formula  space group  system  method  calculated band gap [eV]
AuCoS2  P63/mmc  -  HSE06  1.23
MnCr5Ta6  Immm  -  PBEsol  0.00
Al2NiRh3  P4/mmm  -  PBEsol+DMFT  0.00
Pt2SrGe(10-10) surface  P6_3/mmc  11.3 Å film  r²SCAN  0.00
BiRhCa  Pnma  -  BEEF-vdW  0.00
CdPb2Te3(10-10) surface  P-3m1  11.6 Å film  N12-SX  1.03
Al5V4(001) surface  I4/mmm  5.3 Å film  LDA  0.00
Ni3TlO6(010) surface  C2/m  4.2 Å film  HSE06  0.00